| Formula | System | Theory | Remark | Result |
|---|---|---|---|---|
| NH2(ads) on CO-precovered Mo(110) with a CO areal density of 12.5 × 10^14 cm⁻² | 1.12 nm² cell | optB88-vdW//rev-vdW-DF2 | the same calculation in rev-vdW-DF2 missed its lab check on clean surfaces | E_form using NH3 gas and H2 gas as references -0.42 eV; ΔE_ads relative to the clean surface (positive = weaker adsorption) 0.84 eV |
| substitutional N at the O site in a-InGaZnO with In:Ga:Zn = 1:3:2 | at an O site originally bonded to Ga at 1.86 Å, Ga at 1.89 Å, In at 2.19 Å | HSE06 (relaxed in HSE06) | a learned potential made the glass; not checked against measurements, and a related check on crystals missed; one site in one model | energy change on filling the oxygen vacancy from ½N2 (charge 0 before and -1 after, Fermi level at the conduction band edge, negative if favourable) -0.67 eV; energy change on filling the oxygen vacancy from ½N2 (charge +2 before and -1 after, Fermi level at the conduction band edge, negative if favourable) -1.66 eV |
| gaseous SiMe2(OMe)2 | - | PBE0-D3(BJ) | - | electric dipole moment 0.25 D; energy of the highest occupied molecular orbital -7.86 eV; calculated E_gap (HOMO-LUMO) 7.67 eV; zero-point vibrational correction 418.0 kJ/mol; S⦵(298 K) 431 J/(mol K); harmonic ν̃ of the most intense IR band 1143 cm-1 |
| a-Al2O3 with a surface OH coverage of 7.2 per nm² | reaction [C2F3O2]* + MoO2Cl2 → Cl* + [C2F3O2]MoO2Cl* at a full inhibitor layer of CF3COOH (bound by CF3COOH + OH* → C2O2F3* + H2O; 3.6 per nm²), 1.11 nm² cell, gas at 10 Pa | transition-state theory on rev-vdW-DF2//r2SCAN+rVV10 | not checked against measurements; a chelated product may be lower; one patch of a glass that a learned potential made; other bonds change too; the product can fall back, so it assumes a further step that takes 1 s; the slab has a lower form; with estimated vibrations | log10 of net reaction events per site per second at 250 °C, disregarding competing reactions -18.6; log10 of net reaction events per site per second at 400 °C, disregarding competing reactions -17.5; log10 of net reaction events per site per second at 550 °C, disregarding competing reactions -16.8 |
| the reaction Ru(Me-amd)2(CO)2* → Ru(CH3NC(CH2)NCH3)(Me-amd)(CO)2* + H* on Ru(10-11) | Me-amd: N,N'-dimethylacetamidinate | RPBE//rev-vdW-DF2 | - | reaction barrier measured from the adsorbed reactant 0.39 eV; transition-state level on the energy profile, with the gas-phase reactant as zero -0.91 eV |
| Rh(111) with 9.1 F per nm² on its terrace | etch step *RhF2 + *F → RhF3(g) (the Rh is an adatom, and takes F from the terrace), 0.99 nm² cell | RPBE//r2SCAN+rVV10 | not checked against measurements; its electronic state is in doubt; r2SCAN+rVV10's magnetism here may be an artefact; the open-shell product is less sure | reaction energy to the separated products 0.45 eV; desorption energy of the gaseous reaction product 0.49 eV; energy cost of releasing the gaseous product from its lowest adsorbed form found 1.05 eV |
| initially bare Si(100), with buckled dimers (p(2×2)), then modified (added F: 13.5 per nm²) | recoil ejection of F from the surface, kick along the outward normal to the F atom, which has 1 F-Si bond to the surface and is outermost, 1.18 nm² cell at 0 K | r2SCAN+rVV10 on r2SCAN geometries | the same calculation in r2SCAN missed its lab check on differences between elements' cohesive energies | single-point removal energy of neutral F with no geometry optimization 5.81 eV |
| reaction TiBr4* + SiCl3* → TiBr3* + SiBrCl3* on Si-terminated C49-TiSi2(021) (axes a < c < b) | - | r2SCAN+rVV10//rev-vdW-DF2 | this method puts whole depositions too far uphill; the surface itself rearranges | ΔEr (each adsorbed species calculated separately) -0.31 eV |
| (0001)-oriented β-Si3N4 with surface concentrations of 6.0 × 10¹⁴ NH2/cm² and 6.0 × 10¹⁴ NH/cm² | adsorbed product of the step N-AlMeCl* + NH3 → N-AlCl(NH2)* + CH4 (earlier: AlMe2Cl monomer binds at N-H and loses Me as CH4), coverage 0.67 per nm² | r2SCAN on r2SCAN+rVV10 geometries | the product may have lower forms | adsorbate-induced vacuum level shift relative to the adsorbate-free surface 0.61 eV |
| homogeneous gas reaction TaI5 + H → TaI4 + HI (abstraction by H) | - | transition-state theory with Eckart tunneling on PBE0-D3(BJ)//ωB97X-D3(BJ) | not checked against measurements; strong spin-orbit coupling is left out | log10 rate constant (cm3 molecule-1 s-1, 100 °C, high-P limit) -9.2; log10 rate constant (cm3 molecule-1 s-1, 200 °C, high-P limit) -9.3; log10 rate constant (cm3 molecule-1 s-1, 300 °C, high-P limit) -9.3; log10 rate constant (cm3 molecule-1 s-1, 400 °C, high-P limit) -9.3 |
| In-Ga-Zn oxide (amorphous, 4:2:3 metal atomic ratio) | Zn atom (bonded to 4 O at 1.91 to 2.00 Å), defect-free, quenched sample 4 | r2SCAN with semicore states | such values missed their lab check; a learned potential made the glass | C_Q (e²qQ/h) of ⁶⁷Zn -17.3 MHz |
| InGaZnO4 with an amorphous structure | O atom (bonded to 2 In and 1 Ga; 3.00 Å from the defect) at an O vacancy (charge 0; the missing O was bonded to 3 In and 1 Zn; nearest metals In at 1.7 Å, Zn at 1.7 Å, In at 2.3 Å, In at 2.6 Å and Ga at 3.6 Å) | LAK on r2SCAN geometries | such values missed their lab check; a learned potential made the glass | C_Q(¹⁷O) 5.24 MHz |